Calculated properties

A (001) slab of MoMnC (space group P4/mmm) was studied in r2SCAN meta-GGA, where its γ_surf equals 1.73 J/m².

Within r2SCAN+rVV10, defect chalcopyrite ZnGa2Se4 is found to have a total magnetic moment per atom of 0.00 μ_B/atom.